r²SCAN predicts that In2Al3N5 (space group R-3m) (+1% uniaxial strain along [11-20]) has a c lattice constant of 37.63 Å, a calculated density of 6.292 g/cm3, an average nearest-neighbour interatomic distance of 2.101 Å, a d_min(In–first shell) of 2.271 Å, a maximum distance from In to its first-shell neighbors of 2.283 Å and a strain averaged over the two transverse directions of -0.218 %.